Computed values

[MACE-MPA-0 (machine-learned potential)] Mn2PtNi9 in P4/mmm, tetragonal: elastic constant C44 = 123.1 GPa, highest zone-centre vibration of the computed cell = 253.9 cm⁻¹
[PBE+D3(BJ)] cubic BaSnO3 in Pm-3m, cubic, neutral Sn vacancy, 40-atom supercell (remark: doubtful: the moment doesn't fit the electron count, so bands are partly filled on this k-mesh): net spin moment of the cell = 3.333 μB, largest spin moment on one atom = 0.377 μB